With HSE06, we obtain for cubic HgSe2 (Fm-3m, No. 225) (on the lattice of ZnSe2) a computed E_gap of 0.00 eV.
Calculations on monoclinic K2N2Cl (C2/m, No. 12) with LDA yield a computed E_gap of 0.00 eV.
With PBEsol+D3(BJ), we obtain for triclinic C16H20S2 (P-1, No. 2) a computed E_gap of 2.45 eV.
With HSE06+D3(BJ), we obtain for monoclinic C8H6S2 (P21/c, No. 14) a computed E_gap of 3.44 eV.